Calculations on Mn2WMoO6 (space group P1) with r2SCAN+U yield a formation energy of -2.0 eV per atom.

Calculations on Li4MnCrN4 (space group Pmmn) with DFT (r2SCAN) yield a formation energy of -0.7 eV per atom.

With PBE+U, we obtain for calcite-type ferric borate a formation energy of -2.2 eV per atom.

Calculations on Y3Mg3Al2Si (space group P-62m) with DFT (r2SCAN) yield a formation energy of -0.4 eV per atom.